We ran PBEsol on HSE06 geometries on an O monovacancy adjacent to Zr-site Nb in baddeleyite (ZrO2) (defect charge -1, spin quantum number 1, O lattice site coordinated to 4 Zr, ⟨d⟩ = 2.21 Å, point symmetry approx. C1) and found that its total spin-up minus spin-down population of the Nb atoms is 1.23 electrons, its total spin-up minus spin-down population of the O atoms is 0.47 electrons and its total spin-up minus spin-down population of the Zr atoms is 0.31 electrons.